Computed values

* bare Au(111) substrate, ordered monolayer of the phosphonic acid C11H23O3P (R-PO(OH)2 → RPO3H* + ½ H2, R = undec-10-enyl), coverage 3.43 molecules nm⁻², 1 per surface cell: r2SCAN+rVV10 on rev-vdW-DF2 geometries (remark: not checked against measurements; without the herringbone reconstruction) grafting energy per molecule from the vapour onto the ungrafted surface (favourable when negative) -1.37 eV, work function of the bare surface 5.26 eV
* Si–N bond cleavage in SiF₃-N(SiH₃)₂ (silicon nitride cluster model) via acid hydrolysis with aqueous H₃O⁺, no added explicit water, 1 mol L⁻¹ etchant, associative reaction path: LC-ωPBE-D3(BJ)/SMD//B3LYP-D4 (remark: this method missed its lab check; with so few waters the separated reactants lie too high, so the etchant seems too reactive) complexation free energy at 25 °C (reactant complex minus separated reactants) 30.1 kJ/mol, relative Gibbs energy of TS1 (Si-O formation, 25 °C, separated reactants taken as zero) 50.3 kJ/mol, ΔG(separated reactants → intermediate adduct) at 25 °C 15.2 kJ/mol, relative Gibbs energy of TS2 (Si-N cleavage and H transfer, 25 °C, separated reactants = 0) 98.0 kJ/mol, ΔG(separated reactants → product complex) at 25 °C -45.3 kJ/mol
* a-InGaZnO₄ (cooling rate 3 K/ps), Zn atom (bonded to 5 O; 3.79 Å from the defect) at an O vacancy (charge +2; the missing O was bonded to 2 In, 1 Ga and 1 Zn; nearest metals Zn at 2.3 Å, Ga at 2.3 Å, In at 2.4 Å, In at 2.4 Å and Zn at 3.7 Å): r2SCAN meta-GGA (remark: not checked against measurements; a learned potential made the glass; without the cell's charged background, about 0.2 eV higher per unit of positive charge; with the core hole its sign may differ) ΔE_B(Zn 1s, initial state) with respect to the pristine-film Zn average 0.28 eV, initial-state Zn 1s core-level binding energy shift relative to the same atom in the defect-free structure 0.12 eV
* inward diffusion of S at the Si-terminated NbSi2(10-12) surface, 1.0 S atoms/nm², from its most stable site on the surface to that up to 2.15 Å deep: rev-vdW-DF2 (remark: not checked against measurements; a lower route may have been missed; rough, as the saddle is mainly a motion of other atoms; the saddle leads to a state with a displaced host atom) zero-point energy (ZPE) contribution to the activation barrier -0.01 eV, attempt frequency at 300 °C 4.2e+12 s⁻¹
* the reaction AlH(CH3)2* → Al(CH3)2* + H* on Al-terminated RuAl(100) precovered with 22.3 Ru per nm², 1.07 nm² cell: harmonic transition-state theory on r2SCAN+rVV10//rev-vdW-DF2 (remark: the same calculation in rev-vdW-DF2 missed its lab check on clean surfaces' barriers; the layer has a lower arrangement that the search missed; the program warned about an electronic state; the layer is metastable) log10 of the reaction probability per gas-surface collision at 300 °C 0.0
* H-decorated O vacancy near the interface of amorphous La₂O₃ on amorphous HfO₂, depth in a-HfO₂ = 0.5 Å, relative to interface 1: r2SCAN meta-GGA (remark: one site in one model; shallow levels aren't counted; the passivant doesn't stay bonded at the defect; includes a wider rearrangement of the stack) equilibrium trap charge state with E_F at E_v of a-La₂O₃ 3 e, stable charge state with the Fermi level at the conduction band minimum of a-La₂O₃ -1 e
* 4H-SiC [P63mc], vanadium (V, which isn't a vacancy) on Si's site next to interstitial F, 4H polytype, charge -1, spin 1/2, on the hexagonal site of Si, about Cs symmetry, nucleus: Si with 1 F at 1.88 Å and 4 C at 1.91 to 1.94 Å, 3.08 Å from the atom with the most spin, mean of 2 alike: HSE06 hybrid DFT (remark: a mean over unlike nuclei or directions; the isotropic part lacks core polarization) smallest-magnitude principal value of the ²⁹Si hyperfine tensor -22.2 MHz, intermediate-magnitude principal value of the ²⁹Si hyperfine tensor -22.7 MHz, ²⁹Si A-tensor eigenvalue of greatest magnitude -28.0 MHz
* diamond (carbon), F at an interstitial site, charge -1, defect conc. 1E20 cm-3, w/o free-carrier scattering: HSE06 (partly with r2SCAN force constants) + T-matrix and Boltzmann transport (remark: the same calculation in r2SCAN missed its lab check on dopants that give free carriers; from a small supercell, whose images affect the defect strongly; rough, as an atom is too loosely held to be harmonic) mode-averaged phonon-defect scattering rate at 4 THz with only the interatomic force constants (IFCs) perturbed 0.92 ns⁻¹, mode-averaged phonon-defect scattering rate at 6 THz with only the interatomic force constants (IFCs) perturbed 27 ns⁻¹, mode-averaged phonon-defect scattering rate at 8 THz with only the interatomic force constants (IFCs) perturbed 150 ns⁻¹, mode-averaged phonon-defect scattering rate at 12 THz with only the interatomic force constants (IFCs) perturbed 60 ns⁻¹, mode-averaged phonon-defect scattering rate at 16 THz with only the interatomic force constants (IFCs) perturbed 89 ns⁻¹, mode-averaged phonon-defect scattering rate at 24 THz with only the interatomic force constants (IFCs) perturbed 110 ns⁻¹